{"compound": "MnSi2 (001)", "space_group": "I4/mmm, tetragonal", "system": "14.6 Å thick film", "method": "HISS", "remark": "doubtful", "work function Φ [eV]": 4.60}
{"compound": "MnRhNiAl (110)", "space_group": "F-43m, cubic", "system": "8.3 Å thick film", "method": "TM", "work function Φ [eV]": 4.74}